DFT results

amorphous HfO2 with 6.7 OH per nm², C atom (bonded to 2 O and C) of intact adsorbed acetic acid, coverage 0.84 per nm²; PBEsol ΔSCF on r²SCAN+rVV10 geometries (remark: not checked against measurements; one small patch, and a learned potential made the glass; less sure, as electrons probably drifted into a level that the hole pulls down); core-level C 1s binding-energy shift (relative to C bonded to 2 O and C in gaseous AcOH) -1.44 eV